{"compound": "the second transition state in the aqueous oxidation of the Si-Ge bond of Si(GeH3)3-GeH3 (a cluster model of SiGe) by H2O2 with NH3", "system": "3 further explicit waters, etchant at 1 mol/L, its parts already together, multistep oxidation; at this point: Ge-O forms, Si-Ge breaks and O-O breaks", "method": "ωB97M-V/SMD//B3LYP-D4", "bond order (Wiberg) of the Si–Ge linkage to the departing fragment": 0.72, "central Si atomic charge (IAO) [e]": 0.39, "intrinsic atomic orbital (IAO) charge of the departing germanium [e]": 0.22}